When Al<sub>4</sub>BNSb<sub>4</sub> (space group R3m, No. 160) is calculated with r2SCAN+SOC, the mean atomic volume is 23.0 Å^3/atom. When Ti<sub>2</sub>IrN (space group R-3m, No. 166) is calculated with DFT-PBEsol, the incompressibility is 258 GPa. When YNi4In (space group F-43m) is calculated with PBEsol+DMFT, the calculated bandgap energy is 0.00 eV. We ran DD-RSH-CAM on Rb<sub>2</sub>Be<sub>2</sub>BrCl<sub>5</sub> (space group Cm, No. 8) and found that its calculated bandgap energy is 8.52 eV. When PdP<sub>2</sub>S<sub>6</sub> (space group Pmna, No. 53) is calculated with MACE-MPA-0 (machine-learned potential), the highest Gamma-point phonon wavenumber of the calculated cell is 513.4 cm-1. When Au<sub>5</sub>Ni (space group P4/mmm, No. 123) is calculated with AM05, the mean atomic volume is 15.8 Å^3/atom. When B<sub>7</sub>P<sub>2</sub>As<sub>3</sub>Sb<sub>2</sub> (space group R3m, No. 160) (+3.6% (11-20) biaxial strain) is calculated with GFN1-xTB (tight binding), the strain energy E<sub>s</sub> is 36.46 meV/atom and the average in-plane stress (tensile positive) is 11.10 GPa. We ran DFT-PBEsol on BaY (space group Pmmn) and found that its formation energy per atom is 0.22 eV/atom. When HgCd2TeSe2 (space group Cm) is calculated with PET-OMat-S (machine-learned potential), the highest Gamma-point phonon wavenumber of the calculated cell is 174.0 cm-1. We ran DFT (r2SCAN) on Co2Sn3Pb (space group Fmm2) (at 8 GPa) and found that its distance from Pb to its farthest first-shell neighbor is 3.378 angstrom and its (V − V<sub>0</sub>)/V<sub>0</sub> is -6.241 %. We ran SevenNet-0 (machine-learned potential) on TiPdNi<sub>2</sub>Ge<sub>2</sub> (space group P4mm, No. 99) (remark: without LO-TO splitting) and found that its highest-frequency Γ mode without LO–TO splitting is 250 cm-1. We ran DFT (r2SCAN) on GaAl4AsSb4 (space group R3m) (remark: without LO-TO splitting) and found that its highest-frequency Γ mode without LO–TO splitting is 358 cm-1. We ran B3PW91 on MgTiN<sub>2</sub> (space group R-3m, No. 166) (external pressure of 3 GPa) and found that its calculated bandgap energy is 1.71 eV. We ran rVV10 on Sn<sub>3</sub>Se<sub>4</sub>Te<sub>2</sub> (space group P-3m1, No. 164) (uniaxial strain ∥ [11-20]: +1.6%, transverse dimensions constant) (remark: without LO-TO splitting) and found that its highest-frequency Γ mode without LO–TO splitting is 201 cm-1. When Ni<sub>2</sub>CuGa (space group P4/mmm, No. 123) (lattice parameters set to Pt<sub>2</sub>CuGa values) is calculated with DFT (r2SCAN) (remark: without LO-TO splitting), the highest-frequency Γ mode without LO–TO splitting is 156 cm-1. When Ta<sub>4</sub>AuSiC<sub>2</sub> (space group P-6m2, No. 187) is calculated with r2SCAN+SOC, the formation energy per atom is -0.55 eV/atom.